crystal & symmetry & system & measured & theory & remark & result \\
\hline
ZnAl2SiP4 & Pmn21 & - & - & r²SCAN+rVV10 & - & density 2.87 g/cm³; energy above competing phases 12 meV/atom; cohesive energy 4.07 eV/atom \\
AgSH & R3m & - & - & r²SCAN+rVV10 & - & density 4.74 g/cm³; energy above competing phases 38 meV/atom; cohesive energy 2.96 eV/atom \\
KNaSb2S4 & P1 & wavelength: 1550 & - & crystal optics for second-harmonic generation (r²SCAN's bands, shifted to HSE06's gap) & - & walk-off of the best phase-matched direction at 1550 nm 8.4 degrees; birefringence at 1550 nm 0.425; shortest phase-matched harmonic 632 nm \\
AgRh(CO3)2 & R-3c & - & - & r²SCAN+D4 & - & volume 10.8 Å³/atom \\
CaMoTeO6 & P-421m & - & - & r²SCAN+rVV10 & - & volume 14.1 Å³/atom \\
Hf3Zr3CoTe2 & P-62m & - & - & r²SCAN+rVV10 & - & highest plasma frequency of any direction 5.22 eV; difference between the highest and the lowest plasma frequency 3.65 eV \\
Fe2Si & P-3m1 & - & Fe2Si (phase not stated): formation enthalpy = -77.9 kJ/mol & DFT-r2SCAN & - & formation energy -0.21 eV/atom \\
ZrPtP & P-6m2 & wavelength: 633, thickness: 10 & - & DFT-PBEsol & - & yellowness b* 0.00; chroma C* 2; share of sunlight that a flat surface absorbs 51 %; transmittance of daylight through a film 10 nm thick 24 %; width of the hyperbolic range of photon energy 0.00 eV; contrast of the reflectance between polarisations at 633 nm 5 points \\
(NO2)BF4 & Cm & - & - & optB86b-vdW & - & magnetic moment 0.00 μB/atom \\
KTlTe2 & P63/mmc & - & - & r²SCAN+rVV10 & - & formation energy -0.61 eV/atom \\
La5ThIn2 & P4/mmm & - & - & DFT-r2SCAN & - & volume 32.3 Å³/atom \\
InTi2Si2N5 & R-3m & - & - & r²SCAN+rVV10 & - & least plasma energy over polarisations 0.55 eV; share of sunlight that a flat surface absorbs 39 %; plasmonic quality −ε1/ε2 at 633 nm 0.92; reflectance at 633 nm 64 % \\
ScNbN2 & R3m & - & - & DFT-r2SCAN & - & magnetic moment 0.00 μB/atom \\
PdH & P3m1 & - & - & linear response in PBEsol & - & electron-phonon coupling λ 0.51 \\
BaNiO2 & Cmcm & - & - & r²SCAN+U+rVV10 & - & magnetic moment 0.00 μB/atom \\
LiGa2Al2 & I4/mmm & - & - & DFT-r2SCAN & - & density 3.59 g/cm³; energy above competing phases 17 meV/atom; cohesive energy 3.04 eV/atom; states at Fermi level 0.17 per eV per atom \\
LiTaOF4 & Cc & - & - & at 0 K, r²SCAN & - & largest clamped Pockels coefficient r 127.96 pm/V; clamped n³r in the best direction 784.2 pm/V; largest clamped n³r over the permittivity along the field 16.87 pm/V \\
Ga3AsP2 & P3m1 & - & - & DFT-HSE06 & - & computed band gap 2.04 eV \\
TlBC4N4 & I41/a & - & - & DFT-r2SCAN & without LO-TO splitting & highest zone-center phonon 2289 cm-1 \\
KLuBeS3 & Cmcm & - & - & r²SCAN+rVV10 & - & magnetic moment 0.00 μB/atom \\
ScMnB4 & Cmmm & - & - & DFT-r2SCAN & - & density 4.51 g/cm³; cohesive energy 6.04 eV/atom; states at Fermi level 0.25 per eV per atom \\
MgNiAs & Pnma & - & - & DFT-r2SCAN & - & density 5.59 g/cm³; energy above competing phases 36 meV/atom; cohesive energy 3.57 eV/atom; states at Fermi level 0.45 per eV per atom \\
CaCu4Ga & P-6m2 & - & - & DFT-PBE & - & magnetic moment 0.00 μB/atom \\
LiBePdBr5 & C2/m & - & - & DFT-r2SCAN & - & electronic permittivity 4.28 \\
beta-GaSe & P63/mmc & - & GaSe (phase not stated): formation enthalpy = -145 kJ/mol (single crystal, 298.15 K, combustion and synthesis calorimetry) & vdW-DF3-opt2 & - & formation energy -0.56 eV/atom \\
NaI3Br3 & P1 & - & - & r²SCAN+rVV10 & - & energy above competing phases 21 meV/atom \\
SrCdZnO3 & Cmcm & - & - & DFT-r2SCAN & - & hole mass in the heaviest direction 4.42 mₑ; holes' distance to the next band at their edge 0.25 eV; electrons' least distance to the next band, among the states near their edge 1.71 eV; holes' least distance to the next band, among the states near their edge 0.00 eV \\
AgCdSb & F-43m & - & - & PBEsol with the coupling to phonons & - & Sommerfeld coefficient γ 3.60 mJ/(mol K²) \\
MgGeAs2 & I-42d & - & - & DFT-r2SCAN & - & formation energy -0.36 eV/atom \\
RbCrSCl & P4/nmm & - & - & r²SCAN+rVV10 & - & electrons' least distance to the next band, among the states near their edge 0.00 eV; holes' least distance to the next band, among the states near their edge 0.50 eV \\
K2WS4 & Pnma & - & - & r²SCAN+rVV10 & - & computed band gap 2.00 eV \\
D022 TaPd3 & - & - & - & phonons alone in r²SCAN, at 300 K & - & mean free path of electrons at 300 K in r2SCAN 16.1 nm \\